Crystal, Space group, Functional, Result
Ag2CaBa2S4, C2/m, r2SCAN+rVV10 shifted to the HSE06 gap, index of refraction along b at a wavelength of 589 nm 2.50; refractive index at 589 nm nearly normal to the bc plane 2.51; principal index of refraction at λ = 589 nm with vibration direction 5° from c 2.56
SnZrSe4, Imm2, r2SCAN+rVV10 shifted to the HSE06 gap, refractive index along the a axis at 589 nm 3.44; index of refraction along b at a wavelength of 589 nm 4.16; c-axis refractive index at 589 nm 3.10
NdCsTe2, R-3m, r2SCAN+rVV10 shifted to the HSE06 gap, refractive index at 589 nm (E ⊥ c) 2.87; c-axis refractive index at 589 nm 2.62
NbOTe4Cl4, P-1, r2SCAN+rVV10 shifted to the HSE06 gap, n(589 nm) at 24° from the b axis 3.02; index of refraction at 589 nm along a principal axis tilted 47° from a 3.20; principal index of refraction at λ = 589 nm with vibration direction 43° from c 3.73
BaCr(PO4)2, P-3, r2SCAN+U shifted to the HSE06 gap, refractive index at 589 nm (E ⊥ c) 2.57; c-axis refractive index at 589 nm 2.25
Er2S3, P21/m, r2SCAN shifted to the HSE06 gap, refractive index along the a axis at 589 nm 2.64; index of refraction along b at a wavelength of 589 nm 2.67; refractive index n for 589 nm light polarised normal to (001) 2.68
Cr2O5, P-1, r2SCAN+U+rVV10 shifted to the HSE06 gap, n(589 nm) at 43° from the b axis 2.42; index of refraction at 589 nm along a principal axis tilted 44° from a 2.48; principal index of refraction at λ = 589 nm with vibration direction 32° from c 2.70
ZnRb4Sb2, R-3m, r2SCAN+rVV10 shifted to the HSE06 gap, refractive index at 589 nm (E ⊥ c) 2.58; c-axis refractive index at 589 nm 3.52
C18H30CdN4O6S2, P-1, r2SCAN+rVV10 shifted to the HSE06 gap, index of refraction at 589 nm along a principal axis tilted 29° from a 1.59; n(589 nm) at 17° from the b axis 1.78; principal index of refraction at λ = 589 nm with vibration direction 50° from c 1.84
C10H8CuN2O6V2, P-1, r2SCAN+rVV10 shifted to the HSE06 gap, n(589 nm) at 36° from the b axis 1.76; principal index of refraction at λ = 589 nm with vibration direction 32° from c 2.00; index of refraction at 589 nm along a principal axis tilted 45° from a 2.14
C16H14N4NiO6S4, P-1, r2SCAN+rVV10 shifted to the HSE06 gap, n(589 nm) at 46° from the b axis 1.67; principal index of refraction at λ = 589 nm with vibration direction 18° from c 2.04; index of refraction at 589 nm along a principal axis tilted 40° from a 2.58
InSbTe3, R3m, r2SCAN+rVV10 shifted to the HSE06 gap, refractive index at 589 nm (E ⊥ c) 4.38; c-axis refractive index at 589 nm 4.68
PuCa2Tl2O6, C2/m, r2SCAN shifted to the HSE06 gap, principal index of refraction at λ = 589 nm with vibration direction 27° from c 2.15; index of refraction at 589 nm along a principal axis tilted 45° from a 2.26; index of refraction along b at a wavelength of 589 nm 2.28
Tl2TiGe3O9, P63/m, r2SCAN shifted to the HSE06 gap, refractive index at 589 nm (E ⊥ c) 2.06; c-axis refractive index at 589 nm 2.10
Al2CS, I-42d, r2SCAN shifted to the HSE06 gap, refractive index at 589 nm (E ⊥ c) 2.54; c-axis refractive index at 589 nm 2.47
LaH2At, Pmmn, r2SCAN shifted to the HSE06 gap, refractive index along the a axis at 589 nm 2.81; index of refraction along b at a wavelength of 589 nm 2.83; c-axis refractive index at 589 nm 2.95
Na2GeBr4, Pbam, r2SCAN+rVV10 shifted to the HSE06 gap, refractive index along the a axis at 589 nm 2.12; index of refraction along b at a wavelength of 589 nm 2.13; c-axis refractive index at 589 nm 2.15
YAgS2O8, P21/m, r2SCAN shifted to the HSE06 gap, index of refraction at 589 nm along a principal axis tilted 33° from a 1.67; index of refraction along b at a wavelength of 589 nm 1.68; principal index of refraction at λ = 589 nm with vibration direction 38° from c 1.72
Na2CdPuS4, P2/m, r2SCAN shifted to the HSE06 gap, index of refraction at 589 nm along a principal axis tilted 39° from a 2.33; principal index of refraction at λ = 589 nm with vibration direction 20° from c 2.68; index of refraction along b at a wavelength of 589 nm 2.67
Cr3SbP6O24, P1, r2SCAN+U shifted to the HSE06 gap, n(589 nm) at 31° from the b axis 1.34; index of refraction at 589 nm along a principal axis tilted 24° from a 1.67; principal index of refraction at λ = 589 nm with vibration direction 23° from c 2.15
NpLiRbSe3, Cmcm, r2SCAN+rVV10 shifted to the HSE06 gap, refractive index along the a axis at 589 nm 2.84; index of refraction along b at a wavelength of 589 nm 2.31; c-axis refractive index at 589 nm 2.69
AlCsPo2, C2/c, r2SCAN+rVV10 shifted to the HSE06 gap, index of refraction at 589 nm along a principal axis tilted 37° from a 2.63; index of refraction along b at a wavelength of 589 nm 2.76; principal index of refraction at λ = 589 nm with vibration direction 12° from c 2.81
C14H10CuN4O6S2, P-1, r2SCAN+rVV10 shifted to the HSE06 gap, n(589 nm) at 44° from the b axis 1.51; index of refraction at 589 nm along a principal axis tilted 29° from a 1.97; n(589 nm) at 47° from the b axis 1.99
AgLaSrS3, Cmcm, r2SCAN+rVV10 shifted to the HSE06 gap, refractive index along the a axis at 589 nm 2.60; index of refraction along b at a wavelength of 589 nm 2.54; c-axis refractive index at 589 nm 2.55